crystal & symmetry & case & functional & remark & result \\
\hline
amorphous mixed oxide of indium, gallium and zinc in the atomic proportions 5:1:3 & - & O atom (bonded to 4 In; 3.82 Å from the defect) at interstitial H (charge -1; as a hydroxyl; nearest metals Zn at 2.3 Å, Zn at 2.6 Å, Zn at 2.6 Å, In at 2.7 Å and Ga at 3.0 Å) & LAK on r²SCAN geometries & such values missed their lab check; a learned potential made the glass; it may ionize in a larger cell; metals trap two of the electrons, and in HSE06 such forms are almost never as stable as charge +1 & quadrupole coupling C_Q of ¹⁷O -2.05 MHz \\
Mo(110) with adsorbed Al(CH3)2F & - & - & RPBE//rev-vdW-DF2 & the same calculation in rev-vdW-DF2 missed its lab check; a pose with a barely broken bond is lower; some starts fell apart, so it may be short-lived & adsorption energy (negative if bound) -0.82 eV; formation energy (against Al(s), CH4(g), HF(g) and H2(g)) -0.78 eV \\
Ru2Al3 & I4/mmm, no. 139 & migration of the F interstitial, highest saddle point for diffusion in the (001) plane, F coordinated by 2 Al & DFT (r2SCAN) & - & Bader charge of F -1.02 e; Bader volume of F 9.1 Å³ \\
a-SiO2 with a surface OH coverage of 4.1 per nm² & - & HfCl4 adsorbed on a full inhibitor layer of butanoic acid (bound by nPrCOOH + OH* → C4H7O2* + H2O; 3.4 per nm²), slab cell with a surface area of 1.45 nm² & rev-vdW-DF2//r²SCAN+rVV10 & not checked against measurements; one patch of a glass that a learned potential made; the slab has a lower form & molecular adsorption energy (negative if bound) -1.37 eV \\
non-polar orthorhombic (Pbcn) HfO2 with Y on 6.25% of the cation sites and F on 3.12% of the anion sites & - & stress-free, one quasi-random Hf30Y2O62F2 cell & HSE06 on r²SCAN+rVV10 geometries & not checked against measurements & computed band gap (counting any defect levels) 6.50 eV \\
slab model of the orthorhombic Pbcn Hf0.5Zr0.5O2 (001) surface (free-standing, 6 cation layers) & - & indexed using lattice parameters 5.0, 5.7 and 5.2 Å, alternating planes of hafnium and zirconium, uptake of 1 H2O per 28 Å² cell on each face & r²SCAN+rVV10 & not checked against measurements & mean bond length of OH bound to 2 cations (at the surface) 2.12 Å; mean Bader charge of OH bound to 2 cations (at the surface) -0.69 e \\
reaction Al(N(CH3)2)(dmap)* → Al(dmap)* + N(CH3)2* on Al/Ni-terminated NiAl(110) & - & dmap: 1-dimethylamino-2-propoxide & RPBE//rev-vdW-DF2 & - & activation barrier from the adsorbed reactant 1.08 eV \\
gaseous InH3(OH2) & - & name: aquatrihydridoindium & ωB97X-D3(BJ) & - & Hirshfeld charge on the In atom 0.32 e; least positive Hirshfeld charge on one lone H on the central In -0.17 e; most positive Hirshfeld charge on one lone H on the central In -0.16 e; Hirshfeld charge on the aqua ligand 0.18 e \\